Simulation summary

crystal, system, theory, remark, "ΔNe (Bader, defect to bottom electrode's own atoms)", "number of electrons accepted from the defect by the atoms of the top electrode itself, from Bader charge analysis"
"Ru/o-ZrO2/Ru stack in short circuit ((111)-oriented Pca2_1 film, (0001)-oriented metal)", "6 cation planes thick, hcp Ru strained to fit the film, abrupt single-domain model, polarization counted from cubic fluorite, polarized from bottom to top, with one O vacancy just under cation plane 2 from the bottom (by its place in the cubic fluorite), on a site that is fourfold in the bulk, one per 46 Å², neutral cell", r²SCAN+rVV10, not checked against measurements; the defect may be spread over several sites, 1.00, -0.07